Relaxed structures from a DFT study of Mn on Ga's site at the perfect basal screw dislocation in GaN (P63mc)

They can include metastable forms and reference structures, such as a clean host or a free molecule. Learned potentials proposed many of the starting structures, and made any amorphous part.

The defect in the dipole's cell (Ga287MnN288, net moment 4 μB), relaxed in r2SCAN:
576
Lattice="16.6421 -15.5336 1.5917 16.5744 15.5336 -1.592 0 0 12.7345" pbc="T T T"
N 23.273 7.444 -0.683
Ga 10.354 8.081 -0.627
N 12.191 7.446 -0.478
Ga 21.437 8.094 -0.51
N 15.932 10.03 -0.455
N 21.441 10.047 -0.494
Ga 12.208 10.664 -0.493
N 21.43 4.879 -0.401
Ga 12.211 5.497 -0.415
N 17.785 7.487 -0.374
Mn 15.911 8.088 -0.42
Ga 17.766 10.682 -0.406
N 15.902 4.876 -0.307
Ga 17.739 5.525 -0.305
N 17.741 12.631 -0.326
Ga 15.9 13.26 -0.307
N 12.2 2.258 -0.184
Ga 21.402 2.929 -0.242
N 17.722 2.279 -0.13
Ga 15.891 2.921 -0.142
N 15.928 -0.316 0.139
Ga 17.756 0.332 0.116
N 21.445 -0.317 0.204
Ga 12.239 0.315 0.181
N 3.859 2.275 0.208
Ga 29.743 2.909 0.194
N 17.769 -2.901 0.325
Ga 15.93 -2.266 0.301
Ga 23.252 0.351 0.276
N 12.247 -2.918 0.391
Ga 21.461 -2.269 0.419
N 10.429 -0.326 0.379
N 26.001 2.247 0.35
Ga 10.414 -2.27 0.534
N 23.298 -2.892 0.628
Ga 7.607 2.903 0.562
N 7.608 4.852 0.611
Ga 26.053 5.489 0.631
N 10.406 -5.5 0.655
Ga 23.307 -4.848 0.654
N 27.009 -5.5 0.936
Ga 6.706 -4.848 0.94
Ga 24.206 8.085 0.888
N 6.694 -2.893 0.965
Ga 24.218 2.903 1.034
N 24.223 4.853 0.986
Ga 9.438 5.488 0.965
N 9.422 7.441 0.951
Ga 27.02 -2.271 1.057
N 20.523 7.463 1.105
Ga 13.137 8.067 1.119
N 13.144 10.022 1.098
Ga 20.516 10.683 1.116
N 28.853 -2.922 1.198
Ga 4.858 -2.269 1.174
N 27.038 -0.326 1.213
N 9.39 2.246 1.244
N 13.134 4.847 1.199
Ga 20.505 5.516 1.195
N 14.956 7.408 1.221
Ga 18.688 8.103 1.205
N 18.676 10.052 1.188
Ga 14.984 10.647 1.174
Ga 6.645 0.351 1.318
N 18.667 4.875 1.283
Ga 14.97 5.485 1.286
N 14.981 12.602 1.264
Ga 18.662 13.266 1.276
N 4.839 -0.318 1.389
Ga 28.849 0.313 1.41
N 20.469 2.277 1.39
Ga 13.129 2.905 1.4
Ga 18.646 2.924 1.44
N 32.537 -0.324 1.452
Ga 1.149 0.326 1.479
N 14.967 2.272 1.465
N 15.002 -13.266 1.723
N 18.685 -0.314 1.732
Ga 15 0.323 1.713
Ga 20.509 0.341 1.748
Ga 18.678 -12.613 1.751
N 13.175 -0.323 1.789
N 28.813 2.258 1.777
Ga 4.793 2.926 1.84
N 18.696 -10.662 1.912
Ga 15.015 -10.032 1.921
N 15.009 -2.908 1.908
Ga 18.692 -2.265 1.909
Ga 26.987 2.905 1.944
N 13.181 -10.677 1.987
Ga 20.532 -10.021 1.998
N 15.009 -8.081 1.993
Ga 18.693 -7.438 2.009
N 18.697 -5.487 2
Ga 15.01 -4.858 1.995
N 20.53 -2.9 2.011
Ga 13.171 -2.272 1.956
N 24.295 -0.312 2.02
Ga 9.445 0.318 1.962
N 6.588 2.242 2.026
N 20.532 -8.072 2.095
Ga 13.169 -7.448 2.062
N 13.173 -5.499 2.077
Ga 20.537 -4.853 2.072
N 9.468 -8.092 2.237
N 9.465 -2.907 2.167
Ga 24.248 -2.256 2.23
N 26.998 4.848 2.182
Ga 6.66 5.489 2.193
Ga 24.23 -7.449 2.301
N 24.24 -5.493 2.267
Ga 9.475 -4.857 2.26
N 7.638 -5.493 2.511
Ga 26.078 -4.858 2.515
Ga 7.643 -2.256 2.547
N 23.279 7.443 2.504
N 26.071 -2.908 2.607
N 10.383 4.848 2.598
Ga 23.275 5.489 2.589
Ga 10.361 8.081 2.555
N 12.196 7.446 2.708
Ga 21.445 8.093 2.68
N 21.443 10.046 2.693
Ga 12.215 10.66 2.686
N 3.927 -2.899 2.766
Ga 29.783 -2.283 2.814
N 7.687 -0.312 2.758
Ga 26.054 0.317 2.815
N 23.199 2.242 2.755
Ga 10.375 2.906 2.834
N 21.432 4.877 2.784
Ga 12.215 5.497 2.767
N 17.745 7.456 2.788
Ga 15.898 8.072 2.778
N 15.905 10.028 2.768
Ga 17.742 10.677 2.785
Ga 21.403 2.927 2.942
N 15.909 4.854 2.883
Ga 17.742 5.507 2.87
N 17.737 12.628 2.858
Ga 15.897 13.257 2.876
N 2.078 -0.317 3.045
N 29.787 -0.332 2.985
Ga 3.902 0.339 3.031
N 12.201 2.259 3.003
Ga 15.893 2.91 3.045
Ga 31.609 0.318 3.062
N 17.726 2.273 3.053
N 17.756 -13.261 3.32
Ga 15.925 -12.62 3.33
N 15.928 -0.317 3.323
Ga 17.757 0.328 3.299
N 21.446 -0.318 3.388
Ga 12.24 0.316 3.367
N 3.859 2.274 3.391
Ga 29.744 2.909 3.378
N 15.938 -10.671 3.499
Ga 17.773 -10.026 3.509
N 17.769 -2.901 3.509
Ga 15.93 -2.267 3.484
Ga 23.253 0.35 3.46
N 26.001 2.246 3.534
N 21.46 -10.657 3.592
Ga 12.254 -10.036 3.603
N 17.771 -8.076 3.593
Ga 15.931 -7.442 3.585
N 15.934 -5.492 3.588
Ga 17.772 -4.852 3.583
N 12.247 -2.919 3.575
Ga 21.462 -2.27 3.603
N 10.429 -0.326 3.563
N 12.242 -8.085 3.661
Ga 21.462 -7.441 3.701
N 21.468 -5.488 3.68
Ga 12.246 -4.866 3.674
Ga 10.414 -2.269 3.718
Ga 7.608 2.903 3.746
Ga 10.402 -7.452 3.814
N 10.407 -5.5 3.839
Ga 23.307 -4.848 3.837
N 23.298 -2.893 3.811
N 7.609 4.853 3.795
Ga 26.054 5.489 3.815
N 23.297 -8.09 3.871
N 27.013 -5.5 4.118
Ga 6.707 -4.847 4.125
N 6.694 -2.893 4.149
Ga 9.439 5.49 4.148
N 9.425 7.442 4.133
Ga 24.209 8.085 4.073
Ga 27.023 -2.272 4.24
Ga 24.219 2.902 4.218
N 24.223 4.852 4.171
N 20.504 7.462 4.281
Ga 13.134 8.08 4.302
N 13.139 10.03 4.285
Ga 20.508 10.68 4.299
N 28.857 -2.925 4.379
Ga 4.857 -2.27 4.359
N 27.039 -0.328 4.396
N 9.39 2.247 4.428
N 13.145 4.858 4.383
Ga 20.503 5.514 4.377
N 14.976 7.45 4.383
Ga 18.663 8.094 4.371
N 18.667 10.045 4.369
Ga 14.977 10.668 4.362
Ga 6.645 0.35 4.502
N 18.666 4.872 4.468
Ga 14.981 5.501 4.454
N 14.976 12.619 4.453
Ga 18.66 13.266 4.459
N 4.839 -0.319 4.574
N 32.536 -0.325 4.634
Ga 28.85 0.313 4.592
N 20.469 2.276 4.574
Ga 13.134 2.911 4.584
Ga 18.646 2.922 4.623
Ga 1.148 0.325 4.662
N 14.967 2.269 4.651
N 15.002 -13.267 4.906
Ga 18.678 -12.613 4.935
N 18.685 -0.314 4.917
Ga 14.999 0.322 4.898
Ga 20.51 0.34 4.932
N 13.175 -0.324 4.974
N 28.813 2.258 4.959
Ga 4.793 2.926 5.023
N 18.696 -10.663 5.095
Ga 15.016 -10.032 5.104
N 15.01 -2.908 5.093
Ga 13.171 -2.272 5.14
Ga 18.692 -2.265 5.093
Ga 9.445 0.319 5.145
Ga 26.987 2.905 5.128
N 13.181 -10.677 5.171
Ga 20.532 -10.021 5.182
N 15.01 -8.081 5.177
Ga 13.17 -7.448 5.246
Ga 18.693 -7.438 5.192
N 18.697 -5.487 5.183
Ga 15.01 -4.858 5.178
N 20.53 -2.9 5.195
N 24.295 -0.312 5.203
N 6.588 2.242 5.209
N 20.531 -8.072 5.278
N 13.173 -5.499 5.26
Ga 20.537 -4.853 5.255
N 9.47 -8.092 5.421
Ga 9.476 -4.857 5.444
N 9.465 -2.907 5.351
Ga 24.249 -2.256 5.413
N 26.998 4.849 5.366
Ga 6.66 5.49 5.376
Ga 24.232 -7.448 5.484
N 24.241 -5.493 5.45
N 7.639 -5.493 5.695
Ga 26.081 -4.858 5.697
Ga 7.643 -2.256 5.731
N 23.271 7.444 5.685
Ga 10.362 8.082 5.737
N 26.072 -2.907 5.79
N 10.385 4.85 5.78
Ga 23.273 5.489 5.773
N 3.924 -2.901 5.949
N 7.688 -0.312 5.941
N 23.198 2.243 5.939
Ga 12.217 5.5 5.95
N 12.203 7.449 5.888
Ga 21.434 8.092 5.858
N 21.439 10.045 5.874
Ga 12.209 10.666 5.871
Ga 29.78 -2.277 5.999
Ga 26.054 0.318 5.997
Ga 10.376 2.907 6.017
N 21.43 4.878 5.968
N 17.738 7.459 5.969
Ga 15.897 8.091 5.969
N 15.901 10.041 5.955
Ga 17.74 10.68 5.968
N 17.736 12.63 6.042
Ga 21.402 2.927 6.126
N 15.903 4.866 6.062
Ga 17.739 5.51 6.052
Ga 15.896 13.264 6.061
N 2.078 -0.317 6.229
N 29.784 -0.328 6.169
Ga 3.901 0.339 6.214
Ga 31.608 0.318 6.244
N 12.203 2.263 6.186
N 17.723 2.277 6.237
Ga 15.891 2.917 6.227
N 17.756 -13.262 6.504
Ga 15.925 -12.62 6.513
N 15.928 -0.316 6.508
Ga 17.756 0.331 6.483
N 21.446 -0.318 6.573
Ga 12.24 0.318 6.55
Ga 23.253 0.351 6.644
N 3.859 2.274 6.575
Ga 29.744 2.91 6.561
N 15.938 -10.671 6.682
Ga 17.773 -10.025 6.693
N 17.769 -2.901 6.693
Ga 15.93 -2.266 6.669
N 10.43 -0.324 6.746
N 26.001 2.247 6.717
N 21.46 -10.657 6.775
Ga 12.255 -10.035 6.787
N 12.243 -8.085 6.845
N 17.771 -8.075 6.777
Ga 15.931 -7.442 6.769
N 15.934 -5.492 6.772
Ga 17.772 -4.851 6.767
N 12.247 -2.918 6.759
Ga 21.462 -2.269 6.786
Ga 21.462 -7.441 6.884
N 21.468 -5.488 6.863
Ga 12.246 -4.865 6.858
Ga 10.415 -2.268 6.901
Ga 7.608 2.903 6.929
Ga 10.403 -7.451 6.998
N 10.408 -5.5 7.023
Ga 23.307 -4.847 7.02
N 23.298 -2.892 6.994
N 7.609 4.853 6.978
Ga 26.053 5.489 6.998
N 23.297 -8.09 7.053
N 27.011 -5.5 7.302
Ga 6.704 -4.848 7.307
N 6.692 -2.893 7.333
Ga 9.439 5.49 7.33
N 9.422 7.442 7.312
Ga 24.205 8.085 7.254
Ga 27.021 -2.27 7.423
Ga 24.218 2.903 7.402
N 24.222 4.853 7.354
Ga 4.856 -2.27 7.541
N 20.5 7.463 7.464
Ga 13.128 8.087 7.487
N 13.135 10.036 7.47
Ga 14.973 10.677 7.544
Ga 20.507 10.68 7.481
N 28.854 -2.92 7.564
N 27.037 -0.325 7.58
N 9.391 2.247 7.611
N 13.144 4.861 7.567
Ga 14.978 5.508 7.637
Ga 20.5 5.515 7.561
N 14.97 7.457 7.558
Ga 18.659 8.097 7.554
N 18.666 10.047 7.551
N 14.973 12.626 7.637
Ga 18.66 13.268 7.641
Ga 6.645 0.35 7.685
N 18.661 4.877 7.653
N 4.838 -0.319 7.757
N 32.536 -0.32 7.819
Ga 1.148 0.327 7.846
Ga 28.848 0.316 7.776
N 14.968 2.276 7.836
N 20.467 2.278 7.757
Ga 13.134 2.914 7.768
Ga 18.644 2.926 7.807
N 15.002 -13.266 8.089
Ga 18.678 -12.613 8.118
N 18.684 -0.311 8.102
Ga 15 0.326 8.082
Ga 20.509 0.342 8.115
N 28.812 2.261 8.143
N 13.176 -0.321 8.157
Ga 4.793 2.926 8.207
N 18.696 -10.662 8.278
Ga 15.016 -10.032 8.288
N 15.01 -2.907 8.276
Ga 13.172 -2.271 8.324
Ga 18.692 -2.262 8.277
Ga 9.445 0.319 8.329
Ga 26.986 2.907 8.311
N 13.182 -10.676 8.354
Ga 20.532 -10.021 8.365
N 15.01 -8.081 8.361
Ga 13.17 -7.447 8.43
Ga 18.693 -7.437 8.376
N 13.173 -5.499 8.444
N 18.697 -5.487 8.367
Ga 15.01 -4.857 8.362
Ga 20.537 -4.852 8.439
N 20.529 -2.899 8.379
N 24.294 -0.311 8.387
N 6.588 2.242 8.392
N 20.532 -8.072 8.462
N 9.465 -2.906 8.534
N 26.998 4.85 8.549
N 9.467 -8.092 8.603
N 24.239 -5.492 8.634
Ga 9.475 -4.857 8.627
Ga 24.247 -2.255 8.596
Ga 6.66 5.49 8.559
Ga 24.23 -7.448 8.665
N 7.638 -5.493 8.876
Ga 26.077 -4.856 8.88
Ga 7.642 -2.256 8.914
N 23.272 7.444 8.867
Ga 10.35 8.084 8.917
N 26.07 -2.906 8.974
N 10.382 4.849 8.963
Ga 23.272 5.49 8.956
Ga 21.436 8.094 9.038
N 3.923 -2.901 9.133
N 7.687 -0.312 9.124
N 23.197 2.244 9.122
Ga 12.212 5.502 9.132
N 12.184 7.45 9.062
N 15.902 10.048 9.13
N 21.442 10.046 9.054
Ga 12.203 10.671 9.053
Ga 17.741 10.684 9.149
Ga 29.777 -2.272 9.182
Ga 26.053 0.319 9.181
Ga 10.375 2.907 9.201
N 21.429 4.879 9.151
Ga 17.736 5.518 9.238
N 17.731 7.467 9.158
Ga 15.887 8.102 9.152
N 17.736 12.633 9.225
Ga 15.896 13.266 9.245
Ga 21.401 2.929 9.309
N 15.897 4.88 9.251
N 2.078 -0.315 9.412
N 29.783 -0.324 9.352
Ga 3.902 0.34 9.397
Ga 31.608 0.321 9.429
N 12.202 2.263 9.369
N 17.721 2.284 9.422
Ga 15.888 2.926 9.413
N 17.756 -13.26 9.688
Ga 15.925 -12.62 9.696
N 15.928 -0.314 9.691
Ga 12.24 0.318 9.733
Ga 17.755 0.335 9.668
Ga 29.743 2.911 9.745
N 21.445 -0.316 9.757
Ga 23.252 0.352 9.828
N 3.859 2.275 9.758
N 15.938 -10.67 9.866
Ga 17.773 -10.025 9.876
N 12.247 -2.918 9.942
N 17.769 -2.9 9.876
Ga 15.93 -2.265 9.852
N 10.43 -0.324 9.93
N 26 2.248 9.9
N 21.461 -10.657 9.958
Ga 12.254 -10.035 9.97
N 12.242 -8.085 10.028
N 17.771 -8.075 9.96
Ga 15.931 -7.442 9.952
N 15.934 -5.492 9.955
N 21.467 -5.488 10.047
Ga 12.246 -4.865 10.041
Ga 17.772 -4.851 9.95
Ga 21.461 -2.268 9.97
Ga 21.462 -7.441 10.068
Ga 10.414 -2.269 10.085
Ga 7.607 2.903 10.112
N 23.298 -8.09 10.237
Ga 10.401 -7.451 10.181
N 10.407 -5.5 10.206
Ga 23.307 -4.847 10.204
N 23.298 -2.892 10.178
N 7.608 4.853 10.161
Ga 26.053 5.489 10.181
Ga 24.205 8.085 10.437
N 27.006 -5.498 10.485
Ga 6.706 -4.847 10.489
N 6.693 -2.892 10.516
N 24.222 4.853 10.537
Ga 9.438 5.49 10.515
N 9.423 7.443 10.499
Ga 27.019 -2.268 10.607
Ga 24.218 2.904 10.585
N 20.508 7.466 10.645
N 13.129 10.04 10.649
N 28.851 -2.917 10.747
Ga 4.857 -2.269 10.724
Ga 20.501 5.518 10.745
N 14.919 7.48 10.723
Ga 13.095 8.092 10.663
Ga 18.67 8.107 10.736
N 18.679 10.053 10.727
Ga 14.97 10.674 10.714
Ga 20.517 10.683 10.661
N 27.037 -0.324 10.764
N 9.39 2.246 10.794
N 13.139 4.861 10.751
N 18.66 4.887 10.839
Ga 14.967 5.518 10.828
N 14.973 12.623 10.821
Ga 18.663 13.269 10.824
N 4.838 -0.318 10.94
Ga 6.645 0.351 10.868
N 20.465 2.281 10.941
N 32.536 -0.319 11.003
Ga 1.148 0.328 11.029
Ga 28.848 0.316 10.96
N 14.966 2.275 11.017
Ga 13.132 2.913 10.952
Ga 18.643 2.932 10.993
N 15.001 -13.265 11.273
Ga 18.678 -12.612 11.302
N 13.176 -0.323 11.34
N 18.684 -0.312 11.284
Ga 14.999 0.325 11.265
Ga 20.508 0.344 11.299
N 28.812 2.261 11.327
Ga 4.793 2.926 11.39
N 13.181 -10.676 11.538
N 18.696 -10.662 11.462
Ga 15.015 -10.032 11.471
Ga 20.532 -10.021 11.549
N 15.009 -8.081 11.544
Ga 15.01 -4.858 11.545
N 15.009 -2.908 11.459
Ga 13.171 -2.272 11.507
Ga 18.692 -2.263 11.46
Ga 9.445 0.318 11.512
Ga 26.986 2.906 11.495
N 20.532 -8.072 11.645
Ga 13.169 -7.448 11.613
Ga 18.693 -7.438 11.559
N 13.173 -5.499 11.627
N 18.697 -5.487 11.551
Ga 20.537 -4.852 11.623
N 20.529 -2.9 11.562
N 24.294 -0.311 11.571
N 6.588 2.242 11.576
N 9.465 -2.907 11.718
N 26.997 4.849 11.732
Ga 6.66 5.489 11.743
N 9.467 -8.091 11.787
N 24.239 -5.493 11.818
Ga 9.475 -4.857 11.81
Ga 24.247 -2.256 11.781
Ga 24.229 -7.448 11.851
N 7.637 -5.493 12.06
Ga 26.077 -4.857 12.066
Ga 7.642 -2.256 12.097
N 10.38 4.848 12.147
Ga 23.273 5.49 12.139
N 26.07 -2.906 12.158
N 3.927 -2.899 12.316
N 7.687 -0.312 12.308
N 23.197 2.243 12.305
Ga 29.776 -2.275 12.367
Ga 26.053 0.318 12.366
Ga 10.374 2.905 12.384
N 29.784 -0.326 12.536
N 2.078 -0.315 12.595
Ga 3.902 0.34 12.581
Ga 31.608 0.319 12.614
N 17.756 -13.26 12.871
Ga 15.925 -12.62 12.88
N 15.938 -10.67 13.05
N 21.46 -10.657 13.142
Ga 17.773 -10.025 13.06
N 17.771 -8.075 13.144
Ga 15.931 -7.442 13.136
N 15.934 -5.492 13.139
Ga 17.772 -4.852 13.134
Ga 12.254 -10.035 13.154
N 12.242 -8.085 13.212
N 21.467 -5.488 13.231
Ga 12.246 -4.866 13.225
Ga 21.462 -7.441 13.252
N 23.297 -8.09 13.422
Ga 10.401 -7.451 13.365
